Simulation summary

According to DFT-PBEsol, titanium niobium sulfide (TiNbS4) [R-3m] has a V/N of 15.9 Å³ per atom.
At the HSEsol level, BiSbTe3 [R3m] (at 4.5 GPa) shows a calculated VBM–CBM gap of 0.16 eV.
According to rSCAN, ordered PbZr0.5Ti0.5O3 [Pmm2] (remark: doubtful) has an average electron effective mass of 1.12 mₑ.
Experimentally, unstrained ZnO (zinc blende, F-43m) has a band gap of 3.27 eV. At the PBE+D3(BJ) level, B3 ZnO ([111] axis strained uniaxially by +3%) shows a calculated VBM–CBM gap of 0.70 eV.
At the DFT-PBEsol level, Sn3PbGe4Si4 [Cm] ([010] axis strained uniaxially by +0.5%) shows a V/N of 25.8 Å³ per atom.
According to r2SCAN+rVV10, TaGe2Sb [R3m] ((0001) in-plane biaxial strain of +1%) has a density of states within about 0.2 eV of the Fermi energy of 0.513 states/eV per atom, a mean carrier speed at the Fermi energy of 3.684 10⁵ m/s, a strain-induced change in total energy of 1.718 meV per atom and an average in-plane normal stress (+ tensile, − compressive) of 1.345 GPa.
At the DFT (LDA) level, ordered ZnS0.8Te0.2 [R-3m] shows a V/N of 16.8 Å³ per atom.
At the bond-order (force field) level, cadmoselite (CdSe) ((11-20) in-plane biaxial strain of +1.6%) shows a strain-induced change in total energy of 3.867 meV per atom and an average in-plane normal stress (+ tensile, − compressive) of 1.395 GPa.